Computed values

AM05 gives PbCdSSe [P6_3mc] a reciprocal of the direction-averaged inverse hole effective mass of 0.801 m_e. r²SCAN gives Sc2AlGaN4 [C2/m] a reciprocal of the direction-averaged inverse hole effective mass of 0.614 m_e. r²SCAN predicts that MgZnSi2Sb2P2 [C2] has a reciprocal of the direction-averaged inverse hole effective mass of 0.239 m_e and an enthalpy of mixing ΔH_mix from the I-4 end members MgZnSi2P4 and MgZnSi2Sb4 of 61.68 meV/atom. OFR2 gives Zn2AlBiO6 [R3] a reciprocal of the direction-averaged inverse hole effective mass of 2.193 m_e. PBEsol+D3(BJ) gives CsSnGaCl6 [P312] (remark: doubtful) a reciprocal of the direction-averaged inverse hole effective mass of 5.555 m_e. GGA-PBEsol gives KNaTl2I4 [P2/m] a reciprocal of the direction-averaged inverse hole effective mass of 0.750 m_e, a Voigt–Reuss–Hill shear modulus of 6.82 GPa, a VRH-averaged elastic modulus E of 17.90 GPa, a polycrystalline Poisson's ratio ν (Hill average) of 0.312 and a longitudinal wave velocity of the polycrystalline aggregate of 2.208 km s⁻¹. r²SCAN gives NaBiOTe [P4/nmm] a reciprocal of the direction-averaged inverse hole effective mass of 0.548 m_e. GGA-PBEsol predicts that ScBiO4 [P2/c] (remark: doubtful) has a reciprocal of the direction-averaged inverse hole effective mass of 2.216 m_e. r²SCAN gives Na4SeS3 [P3m1] a reciprocal of the direction-averaged inverse hole effective mass of 0.926 m_e, a highest Γ-point phonon frequency of the simulation cell of 443.2 cm⁻¹ and an enthalpy of mixing ΔH_mix from the P63/mmc end members NaSe and NaS of 6.465 meV/atom. rVV10+U predicts that TiMnSn2O8 [Immm] (remark: doubtful: the gap is so narrow that the bands may be inverted) has a reciprocal of the direction-averaged inverse hole effective mass of 1.591 m_e. GGA-PBEsol predicts that Cd5STeSe3 [P1] has a reciprocal of the direction-averaged inverse hole effective mass of 0.175 m_e, a highest Γ-point phonon frequency of the simulation cell of 263.2 cm⁻¹ and an enthalpy of mixing ΔH_mix from the I-4 end members Cd5STe4 and Cd5SSe4 of 4.269 meV/atom. r²SCAN gives SrAl2Te2Se2 [Pnc2] a reciprocal of the direction-averaged inverse hole effective mass of 0.711 m_e, a Voigt–Reuss–Hill shear modulus of 17.07 GPa, a VRH-averaged elastic modulus E of 42.65 GPa, a highest Γ-point phonon frequency of the simulation cell of 408.7 cm⁻¹, an enthalpy of mixing ΔH_mix from the P4/nbm end members SrAl2Te4 and SrAl2Se4 of 21.53 meV/atom and a polycrystalline Poisson's ratio ν (Hill average) of 0.250. GGA-PBEsol predicts that BaAsO3 [R3m] (remark: doubtful) has a reciprocal of the direction-averaged inverse hole effective mass of 2.205 m_e. r²SCAN gives FeAsF6 [R-3] (remark: not the ground state) a reciprocal of the direction-averaged inverse hole effective mass of 1.000 m_e and a largest local magnetic moment (spin contribution) of 4.155 μ_B. r²SCAN gives AuSnAs [R3m] (remark: doubtful) a reciprocal of the direction-averaged inverse hole effective mass of 0.244 m_e. r²SCAN predicts that InB4PSb2As2 [P1] has a reciprocal of the direction-averaged inverse hole effective mass of 0.234 m_e, a highest Γ-point phonon frequency of the simulation cell of 643.6 cm⁻¹ and an enthalpy of mixing ΔH_mix from the I-4 end members InB4PSb4 and InB4PAs4 of 27.93 meV/atom.